Simulation summary

1. HfZrTi2Se8 (space group Pmm2), +1% (001) biaxial strain: r²SCAN (remark: doubtful: the average over energy may be far from the value at the Fermi level itself, and can even change the other way) N(E) within ~0.4 eV of EF 0.235 states/eV per atom
2. Fe3TlTe3 (space group P63/m): PBE N(E) within ~0.4 eV of EF 0.655 states/eV per atom, spin polarization ratio near the Fermi energy 37.18 %, maximum spin magnetic moment on a single atom 2.162 μ_B
3. W3ReS2Se6 (space group P3m1): GFN1-xTB (tight binding) (remark: doubtful: it relaxed to a cell whose proportions differ from the given one's by over 8%) N(E) within ~0.4 eV of EF 0.273 states/eV per atom
4. BaSr2Nb3O9 (space group P4/mmm): r2SCAN+rVV10 (remark: doubtful) N(E) within ~0.4 eV of EF 0.234 states/eV per atom
5. Hf3NbS8 (space group P2/m), ε_[010] = +3%, uniaxial: PBE+D3(BJ) (remark: doubtful) N(E) within ~0.4 eV of EF 0.259 states/eV per atom
6. Ta3AlC2 MAX phase, +2% [0001] uniaxial strain, lateral dimensions fixed: PBE N(E) within ~0.4 eV of EF 0.190 states/eV per atom
7. La2Ru6SiGe3 (space group P-6m2), -2.4% biaxial strain in the (0001) plane: PBEsol N(E) within ~0.4 eV of EF 0.901 states/eV per atom, mean biaxial stress (tension positive) -7.233 GPa
8. HfVO4 (space group P21): PBE N(E) within ~0.4 eV of EF 0.398 states/eV per atom, spin polarization ratio near the Fermi energy 97.80 %
9. HfW5N6 (space group P-31m): r2SCAN+SOC N(E) within ~0.4 eV of EF 0.415 states/eV per atom
10. MgTi2O4 (space group Fd-3m), -2.4% (001) biaxial strain: GFN1-xTB (tight binding) N(E) within ~0.4 eV of EF 0.934 states/eV per atom, E_strained − E_unstrained 2.765 meV/atom, mean biaxial stress (tension positive) -2.389 GPa
11. Nb2Se5 (space group Pmmn): LDA N(E) within ~0.4 eV of EF 0.338 states/eV per atom
12. Bi2Te (space group P-3m1): PBE+D3 (remark: doubtful) N(E) within ~0.4 eV of EF 0.514 states/eV per atom
13. HfCo6Ge3Si3 (space group P-6m2), ε_[11-20] = +1.5%, uniaxial: PBEsol N(E) within ~0.4 eV of EF 0.682 states/eV per atom, E_strained − E_unstrained 2.460 meV/atom, applied uniaxial stress (σ > 0 for tension) 4.395 GPa
14. Ti8C5 (space group R-3m), -3.6% biaxial strain in (0001), no Poisson relaxation: RPBE N(E) within ~0.4 eV of EF 0.494 states/eV per atom
15. MgAgN (space group Pnma), ε_[100] = -1.6%, uniaxial: PBEsol N(E) within ~0.4 eV of EF 0.159 states/eV per atom, E_strained − E_unstrained 0.688 meV/atom, applied uniaxial stress (σ > 0 for tension) -1.084 GPa
16. HfTiSi3Ge (space group Cm): optB88-vdW N(E) within ~0.4 eV of EF 0.305 states/eV per atom